Calculated properties

HSE06 on r²SCAN geometries run on rutile-phase GeO2 (space group P42/mnm) with 4.17% of the Ge atoms replaced by Ta (1.5×10²¹ cm⁻³), non-SOC calculation, ordered array of neutral impurities, host at its undoped r2SCAN lattice constants (remark: not checked against measurements) finished: band velocity relative to the undoped band's (corrected for the array's band folding, conduction band, at the level that one electron per dopant would reach) = 0.94, spectral weight kept by the unfolded band (conduction band, at the level that one electron per dopant would reach) = 95 %, share of the band on Ta (conduction band, at the level that one electron per dopant would reach) = 0.6 %, share of the band on the replaced atom before doping (conduction band, at the level that one electron per dopant would reach) = 2.4 %
ωB97M-V//r²SCAN+rVV10 run on amorphous HfOF2, ligand transfer F* + SiHCl(CH3)2 → Cl* + SiHF(CH3)2, which hands Cl to a top Hf atom (originally bonded to 6 F), 1.39 nm² cell (remark: not checked against measurements; one site of one small amorphous model) finished: adsorption energy before reaction (negative if bound) = -1.02 eV, reaction energy (from the separated reactants to the separated products) = -0.13 eV, reaction energy (from the separated reactants to the adsorbed products, before desorption) = -0.86 eV, desorption energy of the gaseous product = 0.73 eV